DFT results

- MgO (space group P42/mnm, no. 136), [001] axis strained by +2%, remaining dimensions unchanged: LAK electron effective mass 0.37 m_e
- Mg4TeSe3 (space group R3m), -2% biaxial strain in the (0001) plane: GGA-PBE electron effective mass 0.19 m_e